Calculated properties

When SnMnSb2O8(010) [Cmmm] (t_film = 10.2 Å) is calculated with HSE (remark: not the ground state), the net magnetic moment μ is 0.42 μ_B/atom.